According to DFT (PBEsol), the (010) face of cadmium manganese sulfide (Cd2MnS3) [Imm2] (12.1 Å thin film) has an average nearest-neighbor distance ⟨dNN⟩ of 2.407 Å, a film thickness (nucleus to nucleus) of 10.25 Å and a min. internuclear distance of 2.343 Å.
As measured, CeO2 (Fm-3m) has a mean surface energy of 1.16 J/m² (surface enthalpy, anhydrous surface, averaged over facets, calorimetry on nanoparticles). At the SevenNet-0 (machine-learned potential) level, a (111)-oriented fluorite CeO2 surface (6.3 Å thin film) shows a surface energy per unit area of 0.65 J m-2.